Simulation summary

formula	system	method	remark	result
a-In–Ga–Zn–O with cation ratio In:Ga:Zn = 4:2:3	O atom (bonded to 1 In, 1 Ga and 2 Zn; 2.87 Å from the defect) at an O vacancy holding one H (charge -1; as H on metal; the missing O was bonded to 3 In; nearest metals In at 1.7 Å, In at 2.1 Å, In at 2.3 Å, Ga at 3.0 Å and Zn at 3.1 Å)	HSE06 on r2SCAN geometries	such values missed their lab check; a learned potential made the glass; it may ionize in a larger cell; metals trap two of the electrons, and in HSE06 such forms are almost never as stable as charge +1	¹⁷O quadrupole coupling C_Q (eQV_zz/h) 2.03 MHz
a-In–Ga–Zn–O with cation ratio In:Ga:Zn = 2:1:2	O atom (bonded to 3 In and 1 Zn; 3.03 Å from the defect) at an O vacancy (charge 0; the missing O was bonded to 2 Ga and 1 Zn; nearest metals Ga at 1.4 Å, Ga at 1.7 Å, Zn at 2.0 Å, Zn at 3.0 Å and In at 3.2 Å)	DFT-r2SCAN	such values missed their lab check; a learned potential made the glass	¹⁷O quadrupole coupling C_Q (eQV_zz/h) 3.55 MHz; quadrupolar asymmetry 0.36
am-In2O3	O atom (bonded to 3 In at 2.04 to 2.06 Å), undefected host, quenched structure no. 2	DFT-r2SCAN	such values missed their lab check; a learned potential made the glass	¹⁷O quadrupole coupling C_Q (eQV_zz/h) 5.42 MHz; quadrupolar asymmetry 0.35
a-InGaZnO4 at a low density of 5.53 g/cm³	O atom (bonded to 1 In, 1 Ga and 1 Zn; 2.96 Å from the defect) at an O vacancy holding one H (charge -1; as H on metal; the missing O was bonded to 2 In and 1 Zn; nearest metals In at 2.0 Å, In at 2.1 Å, Zn at 2.7 Å, Zn at 3.5 Å and In at 3.6 Å)	HSE06 on r2SCAN geometries	such values missed their lab check; a learned potential made the glass; it may ionize in a larger cell; metals trap two of the electrons, and in HSE06 such forms are almost never as stable as charge +1	¹⁷O quadrupole coupling C_Q (eQV_zz/h) 5.30 MHz
a-In–Ga–Zn–O with cation ratio In:Ga:Zn = 1:3:2	O atom (bonded to 1 Ga and 2 Zn; 3.17 Å from the defect) at an O vacancy holding one H (charge -1; as H on metal; the missing O was bonded to 1 In, 1 Ga and 2 Zn; nearest metals Ga at 1.5 Å, Zn at 1.9 Å, Zn at 2.6 Å, In at 2.7 Å and Ga at 3.6 Å)	HSE06 on r2SCAN geometries	such values missed their lab check; a learned potential made the glass; it may ionize in a larger cell; metals trap two of the electrons, and in HSE06 such forms are almost never as stable as charge +1	¹⁷O quadrupole coupling C_Q (eQV_zz/h) 4.20 MHz
indium zinc oxide (amorphous, 2 In per 1 Zn)	O atom (bonded to 2 In and 2 Zn at 1.92 to 2.36 Å), undefected host, quenched structure no. 2	LAK on r2SCAN geometries	such values missed their lab check; a learned potential made the glass	¹⁷O quadrupole coupling C_Q (eQV_zz/h) -2.56 MHz
indium gallium oxide (amorphous, 1 In per 2 Ga)	O atom (bonded to 1 In and 1 Ga; to 1 In and 2 Ga without the defect; 3.39 Å from the defect) at an O vacancy (charge +2; the missing O was bonded to 1 In and 2 Ga; nearest metals In at 1.9 Å, Ga at 2.0 Å, Ga at 2.1 Å, In at 3.3 Å and In at 3.4 Å)	LAK on r2SCAN geometries	such values missed their lab check; a learned potential made the glass; includes a lasting rearrangement of the glass	¹⁷O quadrupole coupling C_Q (eQV_zz/h) 5.20 MHz
a-In–Ga–Zn–O with cation ratio In:Ga:Zn = 2:3:1	O atom (bonded to 1 In and 2 Ga; 2.45 Å from the defect) at an O vacancy holding one H (charge -1; as H on metal; the missing O was bonded to 1 In, 2 Ga and 1 Zn; nearest metals Zn at 1.5 Å, Ga at 1.8 Å, Ga at 2.1 Å, Zn at 2.6 Å and In at 3.6 Å)	DFT-r2SCAN	such values missed their lab check; a learned potential made the glass; metals trap two of the electrons, and in HSE06 such forms are almost never as stable as charge +1	¹⁷O quadrupole coupling C_Q (eQV_zz/h) 6.40 MHz; quadrupolar asymmetry 0.40